First-principles data

Formula  Space group  System  Theory  Remark  Result
Ta5Tl3  Cmmm, No. 65  -  r²SCAN  -  DOS within ~0.4 eV of EF 0.506 states/eV per atom
Sr3CaFe4O12  Amm2, No. 38  neutral missing oxygen atom (v(O)) (site 5 of 5), 40-atom host supercell  r²SCAN  -  DOS within ~0.4 eV of EF 0.186 states/eV per atom; spin polarisation near the Fermi level 1.24 %; net spin magnetisation per cell 33.07 Bohr magnetons; largest atomic spin magnetic moment 3.451 Bohr magnetons
LaRh4Ge2  P42/mnm  (100) surface, 11.6 Å film  r²SCAN  -  nearest-neighbor distance averaged over all atoms 2.515 angstrom; slab thickness between the outermost nuclei 11.24 angstrom; minimum nearest-neighbour distance 2.405 angstrom
Sc3Al3N2O6  C2/m  -  GW (G₀W₀@r2SCAN)  -  calculated width of the largest electronic gap close to EF 5.010 eV; calculated HOMO-LUMO gap 5.010 eV
MgRuIrGe  F-43m, No. 216  calcium substitutional on magnesium (Ca(Mg)), 1 out of 8  r²SCAN  -  DOS within ~0.4 eV of EF 0.410 states/eV per atom
Cr4GeSe8  F-43m, No. 216  neutral missing selenium atom (v(Se)) (3-fold site), 26 atoms per supercell, pure elements as reference  HSE06  doubtful: it includes the strain energy of another functional's geometry  formation energy E_f 1.8 eV
Au4ZnGe  Fddd, No. 70  (010) surface plane, t_film = 11.3 Å  PBEsol  -  calculated band gap 0.0 eV
CsKAgSb  Ama2, No. 40  (110) surface plane, t_film = 7.7 Å  r²SCAN  -  workfunction 2.5 eV
InGa4AlSb6  Pm, No. 6  neutral indium antisite on the gallium site (In(Ga)) (site 1 of 4), 24-atom host supercell  HSE06  -  calculated width of the largest electronic gap close to EF 0.728 eV; calculated HOMO-LUMO gap 0.728 eV
Hf3C2  R-3m  (11-20) surface, 9.8 Å film  HISS  -  calculated band gap 0.0 eV
Ga2AlNAs2  Cm, No. 8  -  PBEsol  -  incompressibility 91 GPa
LiAlS2  I-42d, No. 122  -  HSE06  -  E_f -1.4 eV/atom